At the DFT-HSE06 level, the Zn_Y defect in bixbyite yttria (6-fold O-coordinated Y site, mean distance 2.28 Å, total magnetic moment 0 μB for q = -1 and 1 μB for q = -2) (remark: it has rearranged away from the named sites; one charge is never the lowest (negative U); such values missed their lab check) shows a Franck–Condon shift dFC in charge state -1, from the geometry of charge state -2 of 1.73 eV.